First-principles data

Within HSE06, the Auᵢ defect in 4H-SiC (4H polytype, charge +2, spin 1/2, about Cs symmetry, nucleus: C with 3 Si at 1.83 to 1.84 Å and 1 Au at 2.10 Å, with the most spin) is found to have a ¹³C Fermi contact term a of 28.2 MHz, a ¹³C anisotropic hyperfine parameter b (A∥ = a + 2b) of 33.8 MHz, a Voronoi atomic spin population ρ of 0.355 electrons, a PAW-sphere s spin population of the atom of 0.010 electrons and a p-orbital spin population in the atom's PAW sphere of 0.191 electrons.

Within r2SCAN, the Nᵢ defect in RuO₂ (P4₂/mnm) (most stable site, N takes a site of O and pushes that atom out, N next to 1 O, host O displaced off the lattice sites) (remark: run without spin, though r2SCAN would give the crystal moments; rough, from a coarse k-mesh) is found to have a relaxation volume ΔV_rel of 5.6 Å³.